When the reaction RhH(CO)4(g) → Rh(CO)4(g) + H(g) is calculated with r²SCAN-D4//ωB97X-D3(BJ) (remark: not checked against measurements), the bond dissociation energy at 0 K is 2.78 eV.
We ran r²SCAN on an In atom (bonded to 4 O; 3.32 Å from the defect) at interstitial H (charge -1; as a hydroxyl; nearest metals In at 2.5 Å, Zn at 2.6 Å, In at 2.8 Å, Zn at 2.8 Å and Zn at 2.8 Å) in InGaZnO4 (amorphous, low density, 4.75 g/cm³) (remark: such values missed their lab check, which had only other elements; a learned potential made the glass; metals trap two of the electrons, and in HSE06 such forms are almost never as stable as charge +1; includes a lasting rearrangement of the glass) and found that its quadrupole coupling C_Q of ¹¹⁵In is 381 MHz and its field-gradient asymmetry η is 0.20.
When a neutral Li atom interacting with a neutral Y atom in vacuum (CM-frame energies, classical scattering off the repulsive wall of the lowest electronic state found) is calculated with scalar-relativistic ωB97M-V (remark: not checked against measurements), the momentum-transfer cross section (at 100 eV) is 2.09 Å², the momentum-transfer cross section (at 300 eV) is 1.04 Å², the momentum-transfer cross section (at 1000 eV) is 0.429 Å² and the momentum-transfer cross section (at 3000 eV) is 0.156 Å².
We ran r²SCAN on Gd on Mg's site in MgO (Fm-3m) (charge +1) and found that its on-site force constant of Gd (in any direction) is 24.0 eV/Å².
We ran r²SCAN+rVV10 on a freestanding (001)-oriented ZrO2 thin film 6 cation layers thick, cut from the ferroelectric orthorhombic Pca2_1 phase (c as the polar axis, each termination takes up 1 H2O per cell of area 27 Å², terminations named for their as-cleaved polarity) (remark: not checked against measurements; the film left that phase as it relaxed, and what it became depends on the search) and found that its mean bond length of O bound to 2 cations (at the polarization's positive face) is 1.99 Å, its mean Bader charge of O bound to 2 cations (at the polarization's positive face) is -1.24 e, its mean bond length of O bound to 3 cations (at the polarization's positive face) is 2.15 Å, its mean Bader charge of O bound to 3 cations (at the polarization's positive face) is -1.35 e, its mean bond length of OH bound to 2 cations (at the polarization's positive face) is 2.20 Å and its mean Bader charge of OH bound to 2 cations (at the polarization's positive face) is -0.68 e.
When a surface O atom (bonded to H and 2 Al; donating an H bond to O; 2.6 Å below the adsorbate-free surface's top heavy atom) beside intact adsorbed HfI4 on a-Al2O3 (7.2 OH/nm²) (coverage = 0.90/nm2) is calculated with HSE06 ΔSCF on r²SCAN+rVV10 geometries (remark: its lab check passed, but had no case like this; one small patch, and a learned potential made the glass; the surface is metastable, as it has a lower form; a bond of the surface opens), the core-level O 1s binding energy (from the vacuum level of the adsorbate-free surface, calibrated to one measured line) is 537.68 eV and the core-level O 1s binding-energy shift (relative to the substrate's own line) is 1.69 eV.
When the reaction Si-H* + HfCl4 → Si-HfCl3* + HCl (ligand exchange on a hydrogen-ended surface) on Si(100)-2×1 with both atoms of every dimer capped by a single H (surface cell area 1.18 nm²) is calculated with r²SCAN+rVV10, the zero-point correction to the activation barrier (from the adsorbed state) is -0.06 eV, the zero-point correction to the transition-state energy (relative to the separated reactants) is -0.05 eV, the zero-point correction to the adsorption energy before reaction is 0.01 eV and the zero-point correction to the reaction energy (from the separated reactants to the separated products) is -0.04 eV.
When the reaction C4H12NOSi* + H2 → C4H13NOSi + H* at a full inhibitor layer of bis(dimethylamino)dimethylsilane (bound by SiMe2(NMe2)2 + H* → SiC4H12N* + C2H7N; 2.0 per nm²) on a-TiO2 (4.1 OH/nm²) (1.46 nm² surface unit cell) is calculated with r²SCAN+rVV10 (remark: one patch of a glass that a learned potential made), the zero-point correction to the transition-state energy (relative to the separated reactants) is 0.11 eV.
When the reaction La-O + H2O → La-OH + H-O of one molecule with one La-O bond in glassy La2Si2O7 (lowest identified by screening such bonds) is calculated with r²SCAN+rVV10 (remark: this method missed its lab check on reaction energies; a learned potential made the glass; the search is unsure in glasses with a metal; the attacked bond doesn't fully break), the reaction energy (from the free gas and the empty glass, negative if favourable) is -1.95 eV.
We ran rev-vdW-DF2 on the Langmuir–Hinshelwood step CH3OH* + O* → CH3O* + OH* on the (0001) surface of Ru precovered with 11.8 O per nm² (1.02 nm² surface supercell) and found that its O-H distance in the transition state (breaking bond) is 1.20 Å, its H-O distance in the transition state (forming bond) is 1.21 Å, its magnitude of the transition state's imaginary frequency (rigid slab) is 767 cm-1, its net Bader charge on the adsorbate in the transition state is -0.73 e and its zero-point correction to the forward barrier is -0.13 eV.
When a Ga atom (bonded to 4 O at 1.80 to 1.93 Å) (the higher in coupling of 2 such) in a-InGaZnO (In:Ga:Zn = 2:1:1) (pristine structure from quench run 6) is calculated with LAK on r²SCAN geometries (remark: such values missed their lab check; a learned potential made the glass), the quadrupole coupling C_Q of ⁷¹Ga is 25.1 MHz.
We ran transition-state theory on optB88-vdW//r²SCAN+rVV10 on the reaction [O]* + Mo(CO)6 → [O]Mo(CO)5* + CO at a full inhibitor layer of CF3COOH (bound by CF3COOH → C2OF3* + O* + ½ H2; 3.9 per nm²), less one molecule per cell, on clean Mo(110) (lateral cell area 1.54 nm², under 10 Pa of gas) (remark: not checked against measurements; no saddle was found; the products lie above the transition state; with estimated vibrations) and found that its log10 of the net rate per site in s⁻¹, ignoring competing reactions (150 °C) is -5.5, its log10 of the net rate per site in s⁻¹, ignoring competing reactions (250 °C) is -4.1 and its log10 of the net rate per site in s⁻¹, ignoring competing reactions (350 °C) is -3.4.
When Ti(C2H5)F3 on the γ-TiAl(110) surface terminated by Al is calculated with optB88-vdW//rev-vdW-DF2 (remark: the same calculation in rev-vdW-DF2 missed its lab check), the formation energy (against Ti(s), CH4(g), HF(g) and H2(g)) is -5.65 eV.
When LaLuO3 in its perovskite form ((001) thin film, -2% in-plane biaxial strain, P21/m, pseudocubic setting with a ≤ b, single domain, clamped cell, 0 K) is calculated with LDA (remark: not checked against measurements), the permittivity between fields of ±1 MV/cm (normal to the film) is 31.4, the polarization induced by 1 MV/cm (normal to the film) is 2.69 μC/cm² and the energy density stored at 1 MV/cm (normal to the film) is 1.35 J/cm³.
When polar orthorhombic (Pca21) HfO2 with Ce on 6.25% of the cation sites ((111) film at +2% biaxial strain, one quasi-random Hf30Ce2O64 cell, uniform polarization reversal through the tetragonal structure) is calculated with HSE06 on r²SCAN+rVV10 geometries (remark: not checked against measurements), the switching barrier is 52.0 meV per formula unit.
We ran HSE06 on r²SCAN+rVV10 geometries on an isolated slab with 6 metal-atom layers built from bulk antipolar Pbca HfO2 in the (100) orientation (Miller indices referred to a 10.0 × 5.2 × 5.0 Å cell, 1 HCl adsorbed per 26 Å² surface cell on each side) (remark: not checked against measurements; sensitive to the arrangement of H; the k-mesh can miss a band edge) and found that its electron affinity (from the bulk band edge, mean of both faces) is 3.36 eV.